Calculated properties

AuScZn2 intermetallic in Fm-3m, cubic, same cell size and shape as AuAgZn2 by PBEsol → average DOS within approximately ±0.2 eV of the Fermi level 0.292 states/eV per atom, average vF 6.614 10⁵ m/s
BP in P6_3/mmc, hexagonal by LDA → frequency of the lowest Γ-point optical mode (negative values denote imaginary frequencies) 43.15 cm^-1
Pt3Sb2Se2 in I2_13, cubic, same cell size and shape as Pt3Bi2Se2 by PBE → average DOS within approximately ±0.4 eV of the Fermi level 0.323 states/eV per atom
Pd2AuAg in C2/m by EAM (force field) → mean atomic volume 15.7 Å^3/atom
HfZrNb2O8 in Pmm2, +0.5% biaxial strain in the (001) plane by PW91 (remark: doubtful: the average over energy may be far from the value at the Fermi level itself, and can even change the other way) → average DOS within approximately ±0.4 eV of the Fermi level 0.498 states/eV per atom
ordered Ca0.5Ba0.5Hf0.5Zr0.5O3 in Pm, monoclinic, +3% [100] uniaxial strain by PBEsol → effective mass of electrons 0.71 mₑ
SiSI2 in C2/m, monoclinic by PET-OMAD-S (machine-learned potential) (remark: doubtful: it includes the strain energy of another functional's geometry) → formation energy -0.08 eV per atom
Si2CGe in P-6m2, at 2 GPa by rVV10 → mean atomic volume 20.1 Å^3/atom
zirconium tin selenide (ZrSnSe4) in P2/m, monoclinic by PBE+D3(BJ) → mean atomic volume 25.2 Å^3/atom
Mg7Nb intermetallic in Fm-3m, cubic by RPBE (remark: doubtful) → average DOS within approximately ±0.2 eV of the Fermi level 0.378 states/eV per atom
ordered In0.125Ga0.5Al0.375N in Cm, monoclinic by SevenNet-0 (machine-learned potential) → frequency of the lowest Γ-point optical mode (negative values denote imaginary frequencies) 98.38 cm^-1
In3GaP4 in Pmmm by RPBE → formation energy 0.22 eV per atom